When the orthorhombic antipolar polymorph of Hf0.5Zr0.5O2 with Pbca symmetry (coherent with the (111) plane of the polar phase at -2% biaxial strain, in its own most stable orientation, one SQS supercell (Hf16Zr16O64)) is calculated with LDA (remark: not checked against measurements), the film energy relative to the polar orthorhombic phase (Pca2_1) film is -21.4 meV per formula unit.
We ran r²SCAN on the intrinsic stacking fault (ISF) on (111) in GaSb [#216] (in a short simulation cell) (remark: this method missed its lab check on alloys) and found that its fault energy per unit area is 47.8 mJ/m².
When the gas-phase reaction CH3CH(CH3)NH2 → CH3CHCH3 + NH2 is calculated with a collision-limit estimate on CCSD(T)//PBE0-D3(BJ) with Lindemann falloff (remark: not checked against measurements), the lg(k_upper / s⁻¹) at 300 °C, 100 Pa of N2 is -12.9.
We ran r2SCAN+rVV10 on the otherwise clean, siloxane-terminated (0001) surface of α-quartz SiO2 at an adsorbed HCl coverage of 1.4 nm⁻² (1.44 nm^2 surface supercell) (remark: a rebuilt layer, which a real surface needn't reach) and found that its mean Bader charge before modification of surface O bonded to 1 H of the added atoms is -1.68 e, its mean Bader charge of surface O bonded to 1 added H, after modification is -1.49 e, its average initial length of the O–Si back bonds left unbroken by the modification, for surface O atoms that bond to 1 added H is 1.623 Å and its average length of the unbroken O–Si back bonds after surface modification, for surface O atoms with 1 added H attached is 1.601 Å.
When the dissociation of adsorbed Ta(CH2)(CH3) into adsorbed Ta(CH3) and CH2 on the Si-terminated TaSi2(10-12) surface is calculated with rev-vdW-DF2 (remark: this method puts whole depositions too far uphill; the surface itself rearranges), the reaction energy with each species adsorbed separately is 0.03 eV.
We ran DLPNO-CCSD(T)/CBS//B3LYP-D4 plus ωB97M-V/SMD solvation on the aqueous cleavage of the Si-O bond of Si(OH)2(O⁻)-OSiH3 (a cluster model of SiO2 in an alkali) by acid hydrolysis with H3O⁺ (plus 3 explicit H2O, etchant conc. 1 M, proceeding associatively) (remark: this method missed its lab check; in ωB97M-V/SMD it lies below a neighboring minimum, so is no barrier from that side) and found that its G(TS2, 2 H transfers) − G(separated reactants) at 25 °C is 11.1 kJ/mol and its free energy of the third transition state (Si-O bond breaking with hydrogen transfer) with respect to the isolated reactants at 25 °C is 7.0 kJ/mol.
When the aqueous cleavage of the Hf-O bond of Hf(OH)3-OAl(OH)2(H2O) (a cluster model of doped or mixed HfO2) by H3PO4 (explicit solvation by 3 further H2O, 1 mol dm⁻³ etchant, mechanism in which the metal first coordinates the new ligand) is calculated with PBE0-D3(BJ)/SMD//B3LYP-D4 (remark: this method missed its lab check; the metal has fewer neighbors than in many solids, so may react far more easily than its film; the metal may hold too few waters; ωB97M-V's barriers on metals are below measured ones; forms with a further bridge, which can be much lower, were left out), the Δ‡G at 25 °C (greatest increase from the reactants or any preceding local minimum) is 52.1 kJ/mol and the common logarithm of the transition-state theory (TST) rate per bond per second in 1 molar etchant at 25 °C is 3.7.
We ran RPBE on an individual Ir atom on the (111) surface of Ni and found that its nearest-neighbour distance to Ni at the saddle point for the most facile hop is 2.31 Å, its saddle-point height over the outermost atom of the clean surface, lowest-energy hopping path is 1.79 Å, its Bader charge at the transition state of the lowest-barrier hop is -0.32 e and its abs(μ_spin) on the adatom (Hirshfeld, easiest-hop saddle) is 1.52 μ_B.